DFT results

| crystal | case | theory | shortest adsorbate-surface W(ads)···O(surf) contact (non-bonded) [angstrom] | largest change in W-F bond length on adsorption [angstrom] |
|---|---|---|---|---|
| WF6 on α-quartz SiO2(10-10) bearing 7.6 vicinal silanols per nm² | intact molecule, surface coverage 0.76 nm^-2 | r²SCAN+rVV10 | 3.67 | 0.010 |